DFT results

| Formula | Symmetry | Theory | Remark | Hole effective mass mh* harmonically averaged over directions [mₑ] |
|---|---|---|---|---|
| IrRhP2S2 | No. 4 | r2SCAN-L | doubtful | 0.671 |
| GeSnTeSe | Cm | DFT (PBEsol) | doubtful: the gap is so narrow that the bands may be inverted | 0.340 |
| ScSbO3 | No. 160 | LAK | doubtful | 1.837 |
| Ca2BiI | No. 166 | DFT-LDA | - | 0.330 |